First-principles data

Task: estimate the B2GP-PLYP-D3(BJ)//ωB97X-D3(BJ) result for the gas-phase dissociative ionization e⁻ + Zr(OEt) → Zr + OEt⁺ (rearranged) + 2 e⁻ (remark: not checked against measurements; spin-contaminated; an atom's spin-orbit lowering may be too small).
Answer: thermodynamic threshold energy at 0 K 11.12 eV

Q: What does PBE0-D3(BJ)//ωB97X-D3(BJ) give for the gas-phase dissociative ionization e⁻ + PdCp(allyl) → Pd(allyl) + Cp⁺ + 2 e⁻ (remark: not checked against measurements)?
A: The thermodynamic threshold energy at 0 K is 11.35 eV.

Task: estimate the B2GP-PLYP-D3(BJ)//ωB97X-D3(BJ) result for the gas-phase dissociative ionization e⁻ + MgCl(OMe) → MgCl⁺ + OCH3 + 2 e⁻ (remark: not checked against measurements).
Answer: thermodynamic threshold energy at 0 K 11.78 eV

Task: estimate the PBE0-D3(BJ)//ωB97X-D3(BJ) result for e⁻ + Si<sub>2</sub>H<sub>6</sub> → [SiH<sub>3</sub>]⁻ + SiH<sub>3</sub> (DEA, gas phase) (remark: not checked against measurements).
Answer: thermodynamic threshold energy at 0 K 1.84 eV

Q: What does ωB97M-V//ωB97X-D3(BJ) give for Ti–S bond cleavage on electron attachment to gas-phase TiS giving S⁻ and neutral Ti (remark: not checked against measurements; a ground state's spin is unsure)?
A: The thermodynamic threshold energy at 0 K is 2.25 eV.

Q: What does B2GP-PLYP-D3(BJ)//ωB97X-D3(BJ) give for the gas-phase EI fragmentation pathway RhCl(CO) + e⁻ → [RhCl]⁺ + CO + 2e⁻ (remark: not checked against measurements; a ground state's spin is unsure)?
A: The thermodynamic threshold energy at 0 K is 11.07 eV.

Q: What does ωB97M-V//ωB97X-D3(BJ) give for the electron-induced dipolar dissociation of gaseous ZnHBr into Br⁻ and ZnH⁺ (remark: not checked against measurements)?
A: The thermodynamic threshold energy at 0 K is 8.60 eV.

Task: estimate the ωB97M-V//ωB97X-D3(BJ) result for the gas-phase dissociative electron attachment e⁻ + AlH3(OMe2) → AlH2(OMe2) + H⁻ (remark: not checked against measurements).
Answer: thermodynamic threshold energy at 0 K 3.06 eV

Task: estimate the PBE0-D3(BJ)//ωB97X-D3(BJ) result for the reaction (CF<sub>3</sub>)<sub>2</sub>C=CH<sub>2</sub>(g) + e⁻ → (CF<sub>3</sub>)<sub>2</sub>CCH⁻(g) + H(g) (parent molecule: hexafluoroisobutene) (remark: not checked against measurements).
Answer: thermodynamic threshold energy at 0 K 2.52 eV

Task: estimate the PBE0-D3(BJ)//ωB97X-D3(BJ) result for the gas-phase dissociative ionization e⁻ + BiF3 → BiF2⁺ + F + 2 e⁻ (remark: not checked against measurements).
Answer: thermodynamic threshold energy at 0 K 13.04 eV

Q: What does ωB97M-V//ωB97X-D3(BJ) give for the gas-phase dissociative electron attachment e⁻ + MoHF2 → MoHF + F⁻ (remark: not checked against measurements)?
A: The thermodynamic threshold energy at 0 K is 2.04 eV.

Task: estimate the PBE0-D3(BJ)//ωB97X-D3(BJ) result for the electron-induced dipolar dissociation of gaseous WSF<sub>4</sub> into S⁻ and WF<sub>4</sub>⁺ (remark: not checked against measurements).
Answer: thermodynamic threshold energy at 0 K 11.75 eV

Task: estimate the B2GP-PLYP-D3(BJ)//ωB97X-D3(BJ) result for the gas-phase ion-pair formation e⁻ + BrF → Br⁺ + F⁻ + e⁻ (remark: not checked against measurements).
Answer: thermodynamic threshold energy at 0 K 10.71 eV

Task: estimate the CCSD(T)//ωB97X-D3(BJ) result for the gas-phase ion-pair formation e⁻ + SiHF → SiH⁺ + F⁻ + e⁻ (remark: not checked against measurements).
Answer: thermodynamic threshold energy at 0 K 10.73 eV

Task: estimate the ωB97M-V//ωB97X-D3(BJ) result for the gas-phase dissociative electron attachment e⁻ + SiMe3(dmae) → SiMe2(dmae) + CH3⁻ (dmae: 2-dimethylaminoethoxo) (remark: not checked against measurements).
Answer: thermodynamic threshold energy at 0 K 3.97 eV

Task: estimate the PBE0-D3(BJ)//ωB97X-D3(BJ) result for Cl⁻ production by DEA to gas-phase CFClBr with CFBr as the neutral fragment (remark: not checked against measurements).
Answer: thermodynamic threshold energy at 0 K -0.68 eV